Computed values

Within the study of a defect (r²SCAN+rVV10, against HSE06's band edges), an As atom occupying a Se lattice site in C2N2Se in Cmce is found to have a defect's formation energy in mid-gap, under the growth that favours it of 0.77 eV. Within the study of a defect (r²SCAN, against HSE06's band edges), a missing Zn atom in chalcopyrite zinc tin diphosphide is found to have a defect's formation energy in mid-gap, under the growth that favours it of 1.80 eV. As on Se's site in CdZn4Se4S in Imm2 was studied in the study of a defect (r²SCAN, against HSE06's band edges, with one trapped carrier's self-interaction removed), where its defect's formation energy in mid-gap, under the growth that favours it equals 0.70 eV. V on Sn's site in Ruddlesden-Popper Ba2SnO4 in I4/mmm was studied in the study of a defect (r²SCAN, against HSE06's band edges), where its defect's formation energy in mid-gap, under the growth that favours it equals 0.58 eV. Within the study of a defect (r²SCAN, against HSE06's band edges), a Mg interstitial defect in AgGeSiP3 in Cm is found to have a defect's formation energy in mid-gap, under the growth that favours it of 2.94 eV and an interstitial's formation energy in mid-gap, from its element of 1.20 eV. A F interstitial defect in ε-bismuth trioxide in Pccn was studied in the study of a defect (r²SCAN, against HSE06's band edges), where its defect's formation energy in mid-gap, under the growth that favours it equals 0.26 eV and its mid-gap cost of interstitial F from its element equals -2.93 eV. Within the study of a defect (r²SCAN, against HSE06's band edges), a Be interstitial defect in Sr5Ga6O14 in P2_1/c is found to have a defect's formation energy in mid-gap, under the growth that favours it of 0.08 eV and an interstitial's formation energy in mid-gap, from its element of -2.12 eV. Within the study of a defect (r²SCAN, against HSE06's band edges), a Cl interstitial defect in GaAlSbAs in R3m is found to have a defect's formation energy in mid-gap, under the growth that favours it of 2.93 eV and an interstitial's formation energy in mid-gap, from its element of 0.83 eV. An Ag interstitial defect in tetragonal palladium monosulfide was studied in the study of a defect (r²SCAN, against HSE06's band edges), where its defect's formation energy in mid-gap, under the growth that favours it equals 1.39 eV and its interstitial's formation energy in mid-gap, from its element equals 1.39 eV. Within the study of a defect (r²SCAN, against HSE06's band edges), a Li interstitial defect in ZnAl2GeN4 in I-42m is found to have a defect's formation energy in mid-gap, under the growth that favours it of 1.22 eV and an interstitial's formation energy in mid-gap, from its element of 0.29 eV. Within the study of a defect (r²SCAN+rVV10, against HSE06's band edges), a Zn interstitial defect in Ga4Sb3As in I-42m is found to have a defect's formation energy in mid-gap, under the growth that favours it of 2.05 eV and an interstitial's formation energy in mid-gap, from its element of 2.05 eV. Within the study of a defect (r²SCAN+rVV10, against HSE06's band edges), a H interstitial defect in rorisite (calcium chlorofluoride) in P4/nmm is found to have a defect's formation energy in mid-gap, under the growth that favours it of 2.53 eV.